First-principles data

Compound & Symmetry & Theory & Result \\
\hline
Sb5 Te4 & P$\bar{3}$m1, trigonal & r2SCAN+D4 & bulk modulus 39 GPa \\
O3 S1 Zr2 & P4/nmm, tetragonal & r2SCAN+rVV10 & formation energy -3.31 eV per atom \\